{"compound": "4H-carborundum", "system": "interstitial B (Bᵢ), 4H polytype, charge +2, spin 1/2, about C3v symmetry", "method": "HSE06", "net spin magnetization summed over all B sites [electrons]": 0.43, "net spin magnetization summed over all C sites [electrons]": 0.31, "net spin magnetization summed over all Si sites [electrons]": 0.26}
{"compound": "initially bare MgO(100), after replacing 0.7 O per nm² by 2 Br each", "system": "reaction O(surface) + Br2(g) → 2 Br(surface) + 1/2 O2(g), 1.41 nm² cell", "method": "r²SCAN+rVV10", "remark": "not checked against measurements", "mean ΔE_rxn from zero up to this coverage [eV]": 0.47}
{"compound": "initially bare bixbyite In2O3(111), after replacing 6.8 O per nm² by S", "system": "reaction O(surface) + 1/2 S2(g) → S(surface) + 1/2 O2(g), 1.78 nm² cell", "method": "HSE06//r²SCAN+rVV10", "remark": "not checked against measurements", "mean ΔE_rxn from zero up to this coverage [eV]": 0.75}
{"compound": "dissociation of [Zn(C₂H₄NO₂)(H₂O)₄]⁺ into [Zn(C₂H₄NO₂)(OH)(H₂O)₃] and H⁺ in aqueous solution", "system": "ligand, in any protonation state: glycinate", "method": "r²SCAN-D4/SMD//B3LYP-D4 with no outer waters and a literature proton hydration energy", "remark": "the same calculation in ωB97M-V/SMD missed its lab check; the method's mean absolute error on like measurements is 4.0 log units", "−log Ka at 25 °C": 10.6}